First-principles data

initially bare InP(110), after adsorbing 2.7 F per nm², 1.47 nm² cell by r2SCAN+rVV10 (remark: a rebuilt layer, which a real surface needn't reach) -> mean Bader charge before the modification (surface P bonded to 2 F of the added atoms) -0.82 e, mean Bader charge after the modification (surface P bonded to 2 F of the added atoms) 1.49 e
alpha-aluminium oxide, pair made of a H interstitial defect and a F dopant on an O site, charge 0, C1 symmetry, local vibrational mode: the 2nd highest of 3 by PBEsol at r2SCAN's lattice -> harmonic wavenumber (80-site cell, one k-point) 1306 cm-1
H/Rh(111) with 16.1 H atoms nm⁻² adsorbed on the originally clean surface, removal of one surface atom as Rh(g), A = 0.75 nm² per surface cell by RPBE//r2SCAN+rVV10 (remark: not checked against measurements; an upper bound; r2SCAN+rVV10's magnetism here may be an artefact) -> removal energy (at the easiest site found, with any ligands taken from the surface) 5.90 eV
gas-phase reaction RuO4 → RuO3 + O by CCSD(T)//PBE0-D3(BJ) (remark: not checked against measurements) -> bond dissociation enthalpy at 298 K 371.0 kJ/mol
amorphous Al2O3 on an amorphous InGaZn4O7 substrate, O atom (bonded to 2 Al at 1.80 to 1.88 Å and 1 Zn at 1.90 Å; 2.8 Å from the defect's centre; 0.1 Å into the amorphous InGaZn4O7 from the interface) at C on O's site with added H (charge +4; spin moment 1 μB; 1.6 Å into the amorphous InGaZn4O7 from the interface) in a stack by HSE06 ΔSCF (remark: atoms' shifts narrowly missed their lab check; one small model of the interface; the mean of any spin-split line; includes a wider rearrangement of the stack; a lower structure may be missing) -> core-level O 1s binding-energy shift (relative to the same atom without the defect) 0.55 eV
bond cleavage in isolated Mo(CO)3(PF3)⁻ giving Mo(CO)3 + PF3⁻ by ωB97M-V//ωB97X-D3(BJ) (remark: not checked against measurements) -> dissociation energy at 0 K 3.50 eV
otherwise H-covered Si(110), reaction B2H6(g) → BH3* + BH3(g) (dissociative adsorption) at two bonded surface atoms (bare Si and bare Si), 1.25 nm² cell by r2SCAN+rVV10 (remark: not checked against measurements) -> adsorption energy before reaction (negative if bound) -0.34 eV, reaction energy (from the separated reactants to the separated products) 0.20 eV
orthorhombic titanium disilicide in Cmcm, No. 63, hop of a host Si atom into an adjacent Si vacancy, 3.13 Å hop, Δr = (0.5, -0.19, 0) in fractional coordinates, Si 4c site (NN Si, 2.38 Å) → Si 4c site (NN Si, 2.51 Å) by r2SCAN + a wind-force scattering model (remark: this method missed its lab check; the scattering model may not suit this case; its sign is often wrong in transition metals) -> electron-wind coefficient K, the wind's effective charge times the resistivity (negative if pushed along the electron flow) (current along the jump) -108 μΩ cm, electron-wind coefficient K, the wind's effective charge times the resistivity (negative if pushed along the electron flow) (current along a) -101 μΩ cm, electron-wind coefficient K, the wind's effective charge times the resistivity (negative if pushed along the electron flow) (current along b) -112 μΩ cm
the gas-phase reaction SiH3Me + NH3 → SiH2Me(NH2) + H2 by CCSD(T)//PBE0-D3(BJ) (remark: not checked against measurements; the barrier from the reactants' complex may be much higher) -> activation enthalpy at 298 K (one step, from separated reactants) 177.5 kJ/mol
MoOF2/Mo(110) by detailed balance with unit sticking on optB88-vdW//rev-vdW-DF2 (remark: the same calculation in rev-vdW-DF2 missed its lab check on binding energies; some starts fell apart, so it may be short-lived) -> log10 of the desorption rate constant in s⁻¹ (200 °C) -28.2, log10 of the desorption rate constant in s⁻¹ (300 °C) -20.1, log10 of the desorption rate constant in s⁻¹ (400 °C) -14.4
bare Ru(0001), reaction Ru(chd)(CO)3 → Ru(chd)(CO)3* (between the inhibitors; Ru(chd)(CO)3 = tricarbonyl(1,3-cyclohexadiene)ruthenium) at a full inhibitor layer of pyridine (bound by pyridine → pyridine*; 2.5 per nm²), 1.57 nm² cell by optB88-vdW//r2SCAN+rVV10 (remark: not checked against measurements; the inhibitors move aside, over an unknown barrier) -> reaction energy (from the separated reactants to the adsorbed products) -2.01 eV
amorphous multicomponent oxide with In, Ga and Zn cations in a mole ratio of 1:4:1, Ga atom (bonded to 5 O at 1.85 to 2.04 Å), defect-free quenched configuration #1 by r2SCAN meta-GGA (remark: such values missed their lab check; a learned potential made the glass) -> quadrupole coupling C_Q of ⁷¹Ga -19.8 MHz, field-gradient asymmetry η 0.53